DFT results

| crystal | space group | system | functional | E_f [eV per atom] |
|---|---|---|---|---|
| KSc3O5 | #155 | - | DFT (PBE) | -3.1 |
| Ag3CuF6 | #87 | - | r2SCAN+rVV10 | -1.4 |
| Rb2MgBr2Cl2 | #139 | - | r2SCAN+rVV10 | -2.1 |
| beryllium polyphosphate | #43 | - | r2SCAN+rVV10 | -2.5 |
| Be3Sc2F12 | #198 | - | PBE0 | -3.8 |
| Te6Br2Cl2 | #2 | - | r2SCAN+rVV10 | -0.3 |
| beta-Cu2P2O7 | C2/m | - | vdW-DF3-opt2 | -1.7 |
| CoFeF4 | I41md | - | r2SCAN+U | -2.4 |
| BaCuNiO3 | P-1 | - | r2SCAN meta-GGA | -1.6 |
| TlCo2SbO6 | #176 | no spin | r2SCAN meta-GGA | -1.3 |
| ThTl2PbPo4 | #10 | - | r2SCAN+rVV10 | -0.6 |
| W3Re3Si2B | #189 | - | r2SCAN meta-GGA | -0.1 |